{"compound": "NbRh3", "space_group": "Pm-3m", "method": "HSE12+SOC", "calculated energy gap [eV]": 0.0}
{"compound": "H2O6P2Zr", "space_group": "P-3, no. 147", "system": "2D sheet, 1-layer", "method": "r²SCAN+D3(BJ)", "electron effective mass m* [m0]": 1.21}
{"compound": "BaFe2P4Rh2Sr", "space_group": "C222, no. 21", "method": "MACE-MPA-0 (machine-learned potential)", "Hill shear modulus [GPa]": 39.08, "modulus of elasticity (Hill average) [GPa]": 101.4, "maximum zone-centre vibrational frequency of the computational cell [cm-1]": 369.0, "enthalpy of mixing ΔH_mix from the I-4m2 end members BaFeRhP2 and SrFeRhP2 [meV atom⁻¹]": 9.326, "polycrystalline Poisson's ratio ν (Hill average)": 0.297, "polycrystalline P-wave velocity [km s⁻¹]": 4.755}
{"compound": "CoGa3Ge2La3", "space_group": "P-62m, no. 189", "method": "GGA-PBEsol", "bulk modulus B [GPa]": 76}
{"compound": "SrInBi2", "space_group": "P4/mmm", "method": "r²SCAN-L", "density of states N(E) averaged over approximately EF ± 0.4 eV [states/eV per atom]": 0.480}
{"compound": "O8Pb2Zr3", "space_group": "C2/m, no. 12", "method": "MACE-MPA-0 (machine-learned potential)", "V/N [Å^3/atom]": 16}
{"compound": "CuMgPtSc", "space_group": "F-43m, no. 216", "system": "neutral Pt on the Mg site, supercell size: 32 atoms, reference: pure elements", "method": "r²SCAN+D3(BJ)", "E_f [eV]": 0.0}
{"compound": "CoHO2", "space_group": "R-3m, no. 166", "method": "TM", "calculated energy gap [eV]": 1.3}
{"compound": "Cs2Se4TlV", "space_group": "I-42m, no. 121", "system": "(100)-oriented surface, slab thickness = 4.2 Å", "method": "HISS", "E_vac − E_CBM [eV]": 2.9}
{"compound": "Cr3Hf2Si", "space_group": "P63/mmc, no. 194", "system": "Hf-site La, site fraction 1/12", "method": "r²SCAN", "lattice parameter a [angstrom]": 4.975, "c-axis length [angstrom]": 8.283, "average nearest-neighbor distance at the 16-coordinate dopant site [angstrom]": 3.017, "volume change per atom [%]": 1.297}
{"compound": "H4Mg2Ru", "space_group": "Cmcm, no. 63", "system": "Mg-site Na, site fraction 1/16", "method": "SOGGA", "calculated maximum gap around the Fermi energy [eV]": 0.721, "calculated HOMO-LUMO gap [eV]": 0.000}
{"compound": "CoGaIrSc", "space_group": "F-43m, no. 216", "method": "HSE", "density of states N(E) averaged over approximately EF ± 0.4 eV [states/eV per atom]": 0.161}